DFT results

[r²SCAN+D3(BJ)] 1T-VTe2 in #164, ε_biax = -1.5% in the (0001) plane: net magnetization = 0.43 Bohr magnetons per atom
[PBEsol+SOC] rhombohedral RuLaBa2O6 in #148 (remark: not the ground state): net magnetization = 0.30 Bohr magnetons per atom
[DFT (PBEsol)] Mn3CrAl2B4 in Cm: net magnetization = 0.04 Bohr magnetons per atom
[HSE06 hybrid DFT] tetragonal Ga2Co2LaB in #123, under +1.12% shear between [100] and [001]: net magnetization = 0.35 Bohr magnetons per atom
[HSE06 hybrid DFT] orthorhombic V2K2Br5Cl in #38 (remark: not the ground state): net magnetization = 0.60 Bohr magnetons per atom
[DFT-LDA] cubic AgCo3C in #221: net magnetization = 0.42 Bohr magnetons per atom
[AM05+SOC] orthorhombic InAgPdCo in #47, under +1.5% shear between [001] and [010]: net magnetization = 0.30 Bohr magnetons per atom
[r2SCAN meta-GGA] trigonal V2TiCN2 in #156, lattice parameters set to TiW2CN2 values: net magnetization = 0.30 Bohr magnetons per atom